Computed values

DFT (r2SCAN) run on C [Fd-3m], substitutional yttrium atom (Y(C)), charge state q = 0, spin S = 1/2 finished: distance from Y to C (the 2 nearest C) = 1.94 Å, distance from Y to C (the 3rd to 4th nearest C) = 2.03 Å